First-principles data

Q: What does LAK on r2SCAN geometries give for an O atom (bonded to 1 Ga and 2 Zn; 3.56 Å from the defect) at interstitial H (charge +1; as a hydroxyl; nearest metals Ga at 2.4 Å, Zn at 2.6 Å, In at 2.6 Å, Ga at 3.1 Å and Ga at 3.5 Å) in a-In–Ga–Zn–O with cation ratio In:Ga:Zn = 1:1:4 (remark: such values missed their lab check; a learned potential made the glass)?
A: The C_Q(¹⁷O) is 4.70 MHz.

Q: What does PBEsol on r2SCAN+rVV10 geometries give for the Al_Hf point defect in Pca21-HfO2, located at the 90° domain wall (head-to-tail configuration, wall plane (011)) (b↔c twin, operation (a,c,b), charge state -1, defect at (0.5, 0.5, 0) in the nonpolar parent cell, one defect per 74 Å² of domain wall) (remark: not checked against measurements; the two domains differ here, though by symmetry they shouldn't; the periodic cell distorts the wall's potential step; the wall slides freely from some places; the wall is held partway through a step, so it depends on the defects' spacing; uncorrected for its images' field, which can attract the wall)?
A: The domain-wall binding energy of the defect (positive = bound) is 0.177 eV.

Task: estimate the RPBE result for Ni2LaSi (space group R-3m) (remark: not checked against measurements).
Answer: areal ballistic conductance for transport normal to the (0001) plane 0.374 ×10¹⁵ S/m², areal ballistic conductance for transport normal to the (10-10) plane 0.745 ×10¹⁵ S/m², areal ballistic conductance for transport normal to the (11-20) plane 0.728 ×10¹⁵ S/m², areal ballistic conductance for transport normal to the (10-11) plane 0.745 ×10¹⁵ S/m² and orientation-averaged ballistic conductance per unit area 0.647 ×10¹⁵ S/m²

Task: estimate the r2SCAN meta-GGA result for an In atom (with a share of the trapped electrons; neighbours O at 2.05, 2.13, 2.23 and 2.33 Å; nearest metal In at 2.72 Å; 5.37 Å from the defect) at interstitial H (charge -1; as a hydroxyl; nearest metals Zn at 2.5 Å, Zn at 2.6 Å, Ga at 2.7 Å, In at 2.8 Å and Ga at 3.0 Å) in amorphous In-Ga-Zn oxide (In:Ga:Zn = 2:1:1) (remark: not checked against measurements; a learned potential made the glass; the structure isn't a minimum in HSE06; metals trap two of the electrons, and in HSE06 such forms are almost never as stable as charge +1; includes a lasting rearrangement of the glass; without the cell's charged background, about 0.2 eV higher per unit of positive charge; with the core hole its sign may differ).
Answer: In 1s binding energy shift in the initial-state approximation, relative to the In mean in the pristine film 0.26 eV and In 1s binding energy shift without final-state effects, relative to the same atom in the absence of the defect -0.30 eV

Q: What does r2SCAN ΔSCF on r2SCAN+rVV10 geometries give for a surface Si atom (bonded to F and 2 Si, and to C of the adsorbate; 1.4 Å below the adsorbate-free surface's top heavy atom) beside reacted acetic acid (inserted into a surface Si-Si bond) on Si(100)-(2×1), with one F on each dimer atom (coverage 0.85 per nm²) (remark: other products may be lower)?
A: The Si 2p3/2 core-level binding energy (CLBE, from the surface's pre-adsorption vacuum level, aligned to one measured peak) is 106.88 eV, the Si 2p3/2 binding energy shift relative to the substrate peak is 1.34 eV, the initial-state part of BE(Si 2p3/2) − BE(substrate Si 2p3/2) is 0.70 eV and the final-state (screening) contribution to the Si 2p3/2 binding energy shift from the substrate line is 0.64 eV.

Q: What does RPBE on rescaled r2SCAN geometries give for a suspended 0.95 nm diameter [110]-oriented nanowire of ScAl3 (space group Pm-3m) (Al18Sc6 per period, 24 atoms in total)?
A: The density of states at the Fermi level is 0.520 states/(eV atom).

Q: What does PBEsol ΔSCF on r2SCAN+rVV10 geometries give for a surface Ta atom (bonded to 5 N, and to O of the adsorbate; 0.6 Å below the adsorbate-free surface's top heavy atom) beside reacted CO (turned into CNO (with N from the slab, on Ta)) on clean, distorted cubic TaN(100) surface (adsorbate coverage of 0.65 per nm²) (remark: its lab check passed, but had no case like this; the thin slab distorts; the surface is metastable, as it has a lower form; includes a rearrangement of the slab; the slab is probably too thin, so it may be 0.4 eV off; other products may be lower)?
A: The Ta 4f7/2 binding energy shift relative to the substrate peak is -0.09 eV.

Q: What does HSE06 on r2SCAN geometries give for a Zn atom (bonded to 4 O; 2.86 Å from the defect) at interstitial H (charge +1; as a hydroxyl; nearest metals Zn at 2.5 Å, In at 2.6 Å, Ga at 2.9 Å, Zn at 2.9 Å and Zn at 3.1 Å) in amorphous InGaZnO4 quenched at 3 K/ps (remark: such values missed their lab check; a learned potential made the glass; includes a lasting rearrangement of the glass; the sign means little, as η is near 1)?
A: The ⁶⁷Zn quadrupolar coupling constant C_Q is 42.8 MHz.

Q: What does HSE06 ΔSCF on r2SCAN geometries give for the (V_O + V_Si) complex in sinoite (Si2N2O) (charge -2, atom: N with 2 Si at 1.62 Å, 1.9 Å from the defect) (remark: such values missed their lab check)?
A: The E_B(N 1s) − E_B(N 1s, perfect crystal) is -4.20 eV.

Q: What does ωB97M-V/SMD//B3LYP-D4 give for the aqueous reaction H2O2 + [SiH(OH)(BH3)(SiH3)]⁻ → H2O + [Si(OH)2(BH3)(SiH3)]⁻ (undissociated molecules at 1 mol/L in pure water, no explicit solvent) (remark: checked against only a few measurements)?
A: The Gibbs free energy of reaction at 25 °C is -432.7 kJ/mol and the electronic reaction energy is -452.1 kJ/mol.

Task: estimate the PBEsol ΔSCF on r2SCAN+rVV10 geometries result for a surface Co atom (bonded to H and 9 Co; level with the adsorbate-free surface's top heavy atom; one of 4 alike) beside reacted SiH2Cl2 (split into Cl2Si (on Co) and 2 × H (on Co)) on pristine cobalt (0001) substrate (adsorbate coverage of 1.19 per nm²) (remark: its lab check passed, but had no case like this; other products may be lower; about the mean of a spin-split line).
Answer: Co 2p3/2 binding energy shift relative to the substrate peak -0.15 eV

Task: estimate the HSE06 hybrid DFT result for B_i in 4H-SiC (space group P63mc) (μ_i = μ_i(pure element) for every species) (remark: a lower state may be missing; not checked against measurements).
Answer: defect formation energy with E_F halfway between the VBM and CBM 5.38 eV, stable charge state q at midgap E_F 1 e, E_f(q = +3, E_F = E_VBM) 1.35 eV, E_f(q = +2, E_F = E_VBM) 2.37 eV, E_f(q = +1, E_F = E_VBM) 3.81 eV and E_f(q = -1, E_F = E_VBM) 9.06 eV

Q: What does ωB97M-V//ωB97X-D3(BJ) give for gaseous Hf(CH2SiMe3)Cl3 (name: trichloro(trimethylsilylmethyl)hafnium)?
A: The Hf 5d component of the MO hosting the attached electron after geometry relaxation of the anion is 63 %, the Hf 6s component of the MO hosting the attached electron after geometry relaxation of the anion is 18 %, the Cl 3p component of the MO hosting the attached electron after geometry relaxation of the anion is 7 %, the weight of the relaxed anion's excess-electron orbital outside the span of the occupied free-atom shells is 8 % and the RMS radius of the excess-electron orbital in the relaxed anion is 1.8 Å.

Task: estimate the RPBE//r2SCAN+rVV10 result for the reaction HBr(g) → Br(surface) + 1/2 H2(g) on initially bare Si0.5Ge0.5(100), with buckled dimers (p(2×2)), after adsorbing 1.6 Br per nm² (1.23 nm^2 surface supercell) (remark: r2SCAN+rVV10 missed its lab check on metals; one random arrangement of the alloy).
Answer: coverage-averaged reaction energy, 0 → this coverage -1.25 eV

Task: estimate the ωB97M-V//ωB97X-D3(BJ) result for the gas-phase dissociative ionization e⁻ + GeCl2(NEtMe) → GeCl(NEtMe) + Cl⁺ + 2 e⁻ (remark: not checked against measurements).
Answer: thermochemical onset at 0 K 14.93 eV

Task: estimate the HSE06//r2SCAN+rVV10 result for restructured a-Al2O3 with F after substituting 2 F for each of 1.8 O atoms per nm² (1.11 nm^2 surface supercell) (remark: a rebuilt layer, which a real surface needn't reach; one patch of a glass that a learned potential made).
Answer: ΔV_vac relative to the unmodified surface, referenced to the bulk-like potential in the slab interior 0.40 eV

Task: estimate the ωB97M-V/SMD//B3LYP-D4 result for the aqueous cleavage of the Si-O bond of Si(OSiH3)2(SiH3)-OSiH3 (a cluster model of silicon's native oxide) by water (helped by H3PO4) (3 further explicit waters, etchant at 1 mol/L, direct path with no adduct) (remark: this method missed its lab check).
Answer: reactant complex (RC) electronic energy relative to infinitely separated reactants -33.1 kJ/mol, electronic energy of the transition state relative to the separated reactants (Si-O forms, Si-O breaks and 3 H transfers) 27.5 kJ/mol and electronic energy of the product complex relative to the isolated reactants -36.1 kJ/mol

Q: What does PBE0-D3(BJ)//ωB97X-D3(BJ) give for the gas-phase ligand-exchange reaction AlF3 + AlI3 → AlF2I + AlFI2 (remark: not checked against measurements)?
A: The enthalpy change from reactants to products at 298 K is 4.9 kJ/mol.

Q: What does r2SCAN meta-GGA give for a vacancy of O next to a vacancy of Zr in monoclinic ZrO2 (space group P21/c) (in its lowest form at each charge) (remark: not checked against measurements)?
A: The minimum principal component of the elastic dipole tensor, charge state -2, Fermi level at the valence band maximum (positive for expansion) is 0.1 eV, the intermediate principal value of the force dipole tensor (elastic dipole, positive for dilation of the crystal) in the -2 charge state, E_F at the valence band top is 3.0 eV and the P_max(q = -2, E_F = E_VBM), largest eigenvalue of the elastic dipole tensor (positive = expansion) is 9.7 eV.

Task: estimate the r2SCAN meta-GGA result for O vacancy near the amorphous HfO2/amorphous InGaZnO4 interface (d = 5.2 Å from interface 2 into a-InGaZnO4, first shell 1 Ga / 2 In) (remark: one site in one model; shallow levels aren't counted; includes a wider rearrangement of the stack; a lower structure may be missing).
Answer: most stable charge state over the full E_F range of the a-InGaZnO4 bandgap 2 e

Q: What does scalar-relativistic Hartree-Fock give for a neutral Al atom interacting with a neutral Cu atom in vacuum (lowest electronic state found, head-on collision, vs. center-of-mass energy) (remark: not checked against measurements)?
A: The closest-approach distance at 1000 eV is 0.452 Å and the closest-approach distance at 3000 eV is 0.2995 Å.

Q: What does HSE06 on r2SCAN geometries give for an In atom (bonded to 5 O; 3.26 Å from the defect) at interstitial H (charge -1; as a hydroxyl; nearest metals In at 2.4 Å, In at 2.4 Å, In at 2.5 Å, In at 2.9 Å and Ga at 3.0 Å) in a-In–Ga–Zn–O with cation ratio In:Ga:Zn = 4:1:1 (remark: such values missed their lab check, which had only other elements; a learned potential made the glass; metals trap two of the electrons, and in HSE06 such forms are almost never as stable as charge +1; includes a lasting rearrangement of the glass; the sign means little, as η is near 1)?
A: The indium-115 quadrupolar coupling C_Q is -239 MHz.

Q: What does harmonic free energies on optB88-vdW//rev-vdW-DF2 give for adsorbed NH3 on the Al/Co-terminated (110) surface of CoAl (cell cross-section 0.91 nm^2) (remark: not checked against measurements; rough, and ignores reactions)?
A: The θ_eq(200 °C, 10 Pa NH3) is 0.0 per nm², the θ_eq(300 °C, 10 Pa NH3) is 0.0 per nm² and the θ_eq(400 °C, 10 Pa NH3) is 0.0 per nm².

Task: estimate the r2SCAN meta-GGA result for glide by [100] on the (001) slip plane of CoSi2 (space group Fm-3m) (1.29 Å between the planes across the cut, 3% out-of-plane compressive strain, constant-stress enthalpy including the work done against the normal load) (remark: not checked against measurements).
Answer: unstable stacking-fault energy, also relaxed sideways 2273 mJ/m² and fractional slip displacement at the energy maximum, with lateral as well as normal relaxation 0.25

Q: What does ωB97M-V//ωB97X-D3(BJ) give for the gas-phase dissociation Si2H5(NiPr2) → SiH3SiHN(CH(CH3)2)2 + H (parent molecule: (diisopropylamino)disilane) (remark: not checked against measurements)?
A: The bond cleavage energy at 0 K is 3.64 eV.

Task: estimate the HSE06 + transition-state theory with r2SCAN prefactors result for an O vacancy in amorphous In-Ga-Zn oxide (In:Ga:Zn = 3:1:1) (168-atom sample no. 6) (remark: a learned potential made the glass; not checked against measurements).
Answer: trap-limited defect diffusivity at 300 °C as log10(D in cm²/s), E_F at the CBM, trapping in charge state 0 -14.9 and trap-limited defect diffusivity at 400 °C as log10(D in cm²/s), E_F at the CBM, trapping in charge state 0 -12.7

Task: estimate the r2SCAN+rVV10 result for a C atom (in a molecule with no bond to the surface; bonded to 2 H, O and C) of intact adsorbed SiMe3(OEt) on amorphous SiO2 with 4.1 OH groups/nm² (adsorbate coverage of 0.69 per nm²) (remark: one small patch, and a learned potential made the glass; the surface is metastable, as it has a lower form).
Answer: shortest C-H bond distance 1.09 Å, longest C-H bond distance 1.10 Å, C–O bond length 1.44 Å, internuclear distance of the carbon-carbon bond 1.51 Å and height along the surface normal, measured from the adsorbate-free slab's topmost heavy atom 1.5 Å

Task: estimate the r2SCAN meta-GGA result for a Zn atom (bonded to 4 O at 1.94 to 2.02 Å) (the highest in coupling of 3 such) in amorphous In-Zn-O with In:Zn = 1:3 (no defects, quench #4) (remark: such values missed their lab check; a learned potential made the glass).
Answer: ⁶⁷Zn quadrupolar coupling constant C_Q 22.1 MHz and EFG asymmetry parameter η 0.68

Task: estimate the HISS result for a single F-for-O substitution in an amorphous oxide with cation composition In:Ga:Zn = 4:2:3 (3-fold O site, pre-defect bonds to In of 2.05/2.10/2.11 Å) (remark: a learned potential made the glass; not checked against measurements; one site in one model).
Answer: energy of the oxygen vacancy filling reaction with half a molecule of F2 (defect charge 0 unfilled and +1 filled, Fermi level at the conduction band minimum, negative if favoured) -4.24 eV and energy of the oxygen vacancy filling reaction with half a molecule of F2 (defect charge +2 unfilled and +1 filled, Fermi level at the conduction band minimum, negative if favoured) -5.56 eV

Task: estimate the LAK on r2SCAN geometries result for a Ga atom (bonded to 4 O at 1.80 to 1.92 Å) (the lower in coupling of 2 such) in amorphous In-Ga-Zn oxide (In:Ga:Zn = 1:1:2) (defect-free, quenched sample 2) (remark: such values missed their lab check; a learned potential made the glass).
Answer: ⁷¹Ga quadrupole coupling C_Q (eQV_zz/h) 23.0 MHz

Task: estimate the PBEsol (partly with r2SCAN force constants) + T-matrix result for interstitial Al in wurtzite GaN (space group P63mc) (charge +3) (remark: not checked against measurements; the defect's scattering is probably a little low; a weak resonance can come from the cell's size).
Answer: resonance frequency for phonon scattering 2.9 THz

Q: What does optB88-vdW//rev-vdW-DF2 give for scission of C2H4* into CH2CH* and H* on the (100) face of the δ phase of Ni2Si terminated by Ni (axes b < a < c) (remark: not checked against measurements)?
A: The ΔE_rxn (species adsorbed separately) is 0.56 eV.